Simulation summary

compound  symmetry  case  theory  remark  result
Rh(111) carrying one adatom  -  reaction RhCl2(CO)2* → RhCl2(CO)2(g) at the added Rh atom (originally bonded to 3 Rh), surface area of 1.55 nm² per cell  rev-vdW-DF2//r²SCAN+rVV10  not checked against measurements; its electronic state is in doubt; r2SCAN+rVV10's magnetism here may be an artefact  desorption energy of the etch product 5.04 eV
free pair of neutral beryllium and iron atoms  -  interaction energy as a fraction of the bare internuclear repulsion, lowest state identified  scalar-relativistic r²SCAN  not checked against measurements  screening function (0.8 Å apart) 0.0236; screening function (0.9 Å apart) 0.0155; screening function (1 Å apart) 0.0104; screening function (1.1 Å apart) 0.00720; screening function (1.2 Å apart) 0.00498; screening function (1.3 Å apart) 0.00314
the reaction Ir(C2H4)2(Cp)* → Ir(C2H4)(Cp)* + C2H4* on Ir(211)  -  -  rev-vdW-DF2  this method missed its lab check; it probably has a faster way to split  activation barrier from the adsorbed reactant 0.46 eV; energy of the transition state relative to the gas-phase reactant -3.22 eV
thermally activated (plasma-free) ALD of TaSi2 on TaSi2(10-12) with Si termination, half-cycles in the order TaF5, SiH3Cl  -  doses: 10 Pa for 2 s then 100 Pa for 10 s, with 5 s purges  a mean-field microkinetic model on RPBE//rev-vdW-DF2 (worse than guessing on published processes)  this model missed its lab check; some by-products' volatility is assumed; saturation is unsure, as dense layers rebuild the surface; no growth of TaSi2; that may be false, as this functional puts deposition too far uphill  net Si growth per cycle (400 °C) 0.00 atoms/nm²; net Ta growth per cycle (400 °C) 0.00 atoms/nm²
polar orthorhombic HfO2 (space group 29) with cation-site Sc at 6.25% and compensating O vacancies on 1.56% of the O sublattice  -  single-domain (111) epitaxial film at -3% in-plane biaxial strain, single Hf30Sc2O63 SQS, 1 ∥ long axis, 3 ∥ polarization defined relative to the fluorite phase  r²SCAN+rVV10  not checked against measurements  elastic constant C44 94 GPa; elastic constant C55 101 GPa; elastic constant C66 140 GPa
ruthenium  -  diffusion of the Pt_Ru-Va_Ru complex, path: the lowest for long-range travel within one plane  RPBE  a rival form or path lies close; the same calculation in PBEsol missed its lab check  lowest principal value of the saddle's elastic dipole less the ground state's orientation average (positive if it expands the crystal) 1.1 eV; middle principal value of the saddle's elastic dipole less the ground state's orientation average (positive if it expands the crystal) 5.8 eV; highest principal value of the saddle's elastic dipole less the ground state's orientation average (positive if it expands the crystal) 9.6 eV
Si  Fd-3m  S on Si's site at the extrinsic stacking fault on (111), charge 0  r²SCAN (VASP)  not checked against measurements  segregation energy (on the site nearest the fault plane, negative if bound) -0.089 eV; segregation energy (on the lowest site near the fault, negative if bound) -0.112 eV; change in the fault energy per 1% of sites (estimated for a dilute random solution) -3.0 mJ/m²
Al(EtCp)Cl2 adsorbed on Al/Co-terminated CoAl(110)  -  -  detailed balance with unit sticking on optB88-vdW//rev-vdW-DF2  the same calculation in rev-vdW-DF2 missed its lab check on binding energies  log10 of the desorption rate constant in s⁻¹ (200 °C) -13.2; log10 of the desorption rate constant in s⁻¹ (300 °C) -7.6; log10 of the desorption rate constant in s⁻¹ (400 °C) -3.6
wurtzite Al0.67Sc0.33N with Mg on 6.25% of the cation sites and compensating vacancies on 2.08% of the N sites  -  unstressed, one Al29Sc16Mg3N47 SQS, uniform polarity inversion across the flat-layer hexagonal state  DFT (r2SCAN)  the same calculation in r2SCAN+rVV10 missed its lab check; real films switch at far lower fields  intrinsic coercive field from the path's steepest slope (forward) 12.2 MV/cm; intrinsic coercive field from the path's steepest slope (backward) 11.3 MV/cm
free pair of neutral oxygen and magnesium atoms  -  lowest state found, classical two-body scattering using the repulsive portion of V(R), COM collision energy  scalar-relativistic CCSD(T)  not checked against measurements; less sure, as one determinant describes the pair poorly  momentum-transfer cross section (at 100 eV) 1.86 Å²; momentum-transfer cross section (at 300 eV) 0.927 Å²; momentum-transfer cross section (at 1000 eV) 0.402 Å²; momentum-transfer cross section (at 3000 eV) 0.152 Å²
SnO2 (P42/mnm) at a substitutional H doping level of 8.6×10²⁰/cm³ (1.56% of O positions)  -  periodic array of neutral dopants, at the undoped r2SCAN lattice, site symmetry mm2  DFT (r2SCAN)  not checked against measurements  mean nearest-neighbor distance of H 2.136 Å; shortest nearest-neighbor distance of H 2.129 Å; longest nearest-neighbor distance of H 2.139 Å; displacement of H from the lattice site 0.00 Å; mean nearest-neighbor distance of the replaced atom in the undoped host 2.064 Å
amorphous 4:2:3 indium-gallium-zinc oxide  -  nearest metal to an H on metal at an O vacancy holding two H (charge +2)  LAK ΔSCF on r²SCAN geometries  not checked against measurements; a learned potential made the glass; without the cell's charged background, about 0.2 eV higher per unit of positive charge  core-level In 3d binding-energy shift (relative to its element's mean in the defect-free film, mean over 4 sites where that is In) 0.14 eV; core-level In 3d binding-energy shift (relative to its element's mean in the defect-free film, lowest of 4 sites where that is In) -0.16 eV; core-level In 3d binding-energy shift (relative to its element's mean in the defect-free film, highest of 4 sites where that is In) 0.41 eV
complexation equilibrium [Cd(H2O)7]²⁺ + C4H4O6²⁻ ⇌ [Cd(C4H4O6)(H2O)5] + 2 H2O in water  -  ligand, in any protonation state: L-tartrate  r²SCAN-D4/SMD//B3LYP-D4 with 12 explicit outer waters  the same calculation in ωB97M-V/SMD missed its lab check; the method's mean absolute error on like measurements is 1.9 log units  log10 of the binding constant at 25 °C 4.8
process e⁻ + Si(OH)2 → Si(OH)⁻ + OH (DEA, gas phase)  -  -  PBE0-D3(BJ)//ωB97X-D3(BJ)  not checked against measurements  thermochemical threshold energy at 0 K 4.67 eV
amorphous indium-zinc oxide (1:1 In:Zn)  -  O atom (bonded to 3 In and 1 Zn; 3.92 Å from the defect) at an O vacancy holding one H (charge -1; as H on metal; the missing O was bonded to 4 In; nearest metals In at 1.9 Å, In at 2.1 Å, In at 2.3 Å, In at 2.6 Å and Zn at 3.1 Å)  DFT (r2SCAN)  not checked against measurements; a learned potential made the glass; it may ionize in a larger cell; metals trap two of the electrons, and in HSE06 such forms are almost never as stable as charge +1; without the cell's charged background, about 0.2 eV higher per unit of positive charge; with the core hole its sign may differ  initial-state O 1s binding-energy shift (relative to its element's mean in the defect-free film) 0.14 eV; initial-state O 1s binding-energy shift (relative to the same atom without the defect) -0.35 eV
Si-doped rutile TiO2 (4 Si replacing Ti in 8 formula units)  -  one SQS supercell relaxed to zero stress, Cm symmetry  r²SCAN+rVV10  not checked against measurements  mean bond length of Ti 1.926 Å; shortest bond of Ti 1.858 Å; effective coordination number of Ti 5.8; largest displacement of Ti from its ideal site 0.21 Å; mean bond length of Si 1.797 Å; shortest bond of Si 1.748 Å